Computed values

Task: estimate the DFT (PBEsol) result for monoclinic Sr2Ca4Te3Se3 [C2/m].
Answer: energy of formation -1.84 eV per atom

Q: What does DFT (PBEsol) give for triclinic In5SnSb3Te [P1]?
A: The energy of formation is -0.08 eV per atom.

Task: estimate the DFT (PBEsol) result for tetragonal Ba3CoN2O [P4/mmm].
Answer: energy of formation -1.08 eV per atom

Q: What does optB86b-vdW give for triclinic InGaSb2O8 [P-1] (remark: doubtful: it includes the strain energy of another functional's geometry)?
A: The energy of formation is -1.73 eV per atom.

Q: What does DFT (r2SCAN) give for triclinic MgCdHg3O5 [P1]?
A: The energy of formation is -0.94 eV per atom.

Q: What does BEEF-vdW give for TaCo3S4 [P-43m] (remark: not the ground state)?
A: The energy of formation is -0.48 eV per atom.

Q: What does r²SCAN-L give for Heusler TiPd2In?
A: The energy of formation is -0.55 eV per atom.

Q: What does DFT (r2SCAN) give for orthorhombic HfTi3Zr4N2 [Fmmm]?
A: The energy of formation is -0.77 eV per atom.

Task: estimate the N12 result for orthorhombic Cs2Ni2CoS4 [Fmmm].
Answer: energy of formation -0.68 eV per atom

Q: What does r²SCAN+SOC give for Mg3Ag2Zn [Cmmm] (remark: doubtful: it includes the strain energy of another functional's geometry)?
A: The energy of formation is -0.17 eV per atom.

Q: What does DFT (r2SCAN) give for Pb6S5Te [C2/m]?
A: The energy of formation is -0.64 eV per atom.

Task: estimate the DFT (r2SCAN) result for tetragonal BaMoSe4 [I41/a].
Answer: energy of formation -1.00 eV per atom

Task: estimate the DFT (r2SCAN) result for monoclinic ZnMg3SeTe2S [Pm].
Answer: energy of formation -1.12 eV per atom

Task: estimate the hybrid DFT (HSE06) result for tetragonal Ni2CuIn [P4/mmm].
Answer: energy of formation -0.08 eV per atom

Task: estimate the r²SCAN+rVV10+SOC result for monoclinic PtTeI2 [P21/m].
Answer: energy of formation -0.43 eV per atom

Q: What does DFT (PBEsol) give for trigonal SrSn2Te3 [P-3m1]?
A: The energy of formation is -0.73 eV per atom.

Task: estimate the DFT (PBEsol) result for orthorhombic RePt5 [Cmmm].
Answer: energy of formation -0.04 eV per atom

Task: estimate the MS-PBEl result for MgScTi2N [P4/mmm].
Answer: energy of formation -0.68 eV per atom

Task: estimate the rev-vdW-DF2 result for rhombohedral Al4NP3 [R3m] (remark: doubtful: it includes the strain energy of another functional's geometry).
Answer: energy of formation -0.65 eV per atom

Task: estimate the DFT (PBEsol) result for AlIn3P2AsSb [P1].
Answer: energy of formation -0.21 eV per atom

Q: What does DFT (PBEsol) give for tetragonal TaPd2 [I4/mmm]?
A: The energy of formation is -0.46 eV per atom.

Q: What does PET-OMat-S (machine-learned potential) give for Sb4GaP4As [Imm2]?
A: The energy of formation is 0.25 eV per atom.

Q: What does r²SCAN+D3(BJ)-ATM give for Ca4Ta2O9 [P63/m]?
A: The energy of formation is -3.34 eV per atom.

Task: estimate the SCAN result for hexagonal ZrTa2GaC2 [P63mc] (remark: doubtful: it includes the strain energy of another functional's geometry).
Answer: energy of formation -0.70 eV per atom